DFT results

A nanosheet of Sn₂Si₂S₄Te₃Se was studied in GGA-PBE, where its mean NN distance equals 2.501 Å, its thickness excluding van der Waals radii equals 3.283 Å, its cell parameter a equals 7.047 Å, its lattice parameter b equals 13.39 Å, its mean separation ⟨d⟩ between selenium and its 3 closest neighbors equals 2.564 Å and its mean separation ⟨d⟩ between tellurium and its 3 closest neighbors equals 2.870 Å.
Within GGA-PBEsol, the (101) facet of tetragonal Mn₂BaP₂ in #139 (d_slab = 3.6 Å) is found to have a mean NN distance of 2.406 Å, a slab thickness between the outermost nuclei of 2.430 Å and a shortest interatomic contact of 2.217 Å.
The (001) facet of body-centered cubic molybdenum (d_slab = 11.0 Å) was studied in r²SCAN, where its mean NN distance equals 2.670 Å, its slab thickness between the outermost nuclei equals 9.150 Å and its shortest interatomic contact equals 2.627 Å.
The (112̄0) facet of rhombohedral Zn₂AsBr in #160 (d_slab = 8.1 Å) was studied in LDA, where its mean NN distance equals 2.364 Å, its slab thickness between the outermost nuclei equals 7.023 Å and its shortest interatomic contact equals 2.298 Å.
The (001) surface of Co2GeSi in P21 (13.4 Å film) was studied in LDA, where its mean NN distance equals 2.274 Å, its slab thickness between the outermost nuclei equals 12.69 Å and its shortest interatomic contact equals 2.183 Å.
The (112̄0) facet of rhombohedral Ni₂Fe₂AsP in #166 (d_slab = 5.6 Å) was studied in GGA-PBEsol, where its mean NN distance equals 2.205 Å, its slab thickness between the outermost nuclei equals 4.243 Å and its shortest interatomic contact equals 2.168 Å.
Within GGA-PBEsol, the (100) facet of Rh2O3(II)-type diindium trioxide (d_slab = 16.0 Å) is found to have a mean NN distance of 2.122 Å, a slab thickness between the outermost nuclei of 14.30 Å and a shortest interatomic contact of 2.067 Å.
The (110) facet of cubic zinc telluride in #216 (d_slab = 6.5 Å) was studied in GGA-PBE, where its mean NN distance equals 2.629 Å, its slab thickness between the outermost nuclei equals 4.705 Å and its shortest interatomic contact equals 2.614 Å.
Within GGA-PBEsol, the (100) facet of MoPt2-type Ni₂V (d_slab = 5.0 Å) is found to have a mean NN distance of 2.396 Å, a slab thickness between the outermost nuclei of 3.557 Å and a shortest interatomic contact of 2.380 Å.
Within GGA-PBE, the (001) facet of rock-salt lead monoselenide (d_slab = 18.6 Å) is found to have a mean NN distance of 2.937 Å, a slab thickness between the outermost nuclei of 15.48 Å and a shortest interatomic contact of 2.896 Å.
A nanosheet of α-germanium(II) selenide (3-layer-thick film) was studied in rev-vdW-DF2, where its mean NN distance equals 2.561 Å, its thickness excluding van der Waals radii equals 13.66 Å and its mean spacing of neighbouring layers equals 5.537 Å.
A film, in (001) orientation, of NiFe₄ (approx. thickness 7 Å, W instead of the outermost Fe) was studied in GGA-PBE, where its mean NN distance equals 2.482 Å, its thickness excluding van der Waals radii equals 5.778 Å and its minimum distance d_min from a substitution site to any atom in the rest of the slab equals 2.523 Å.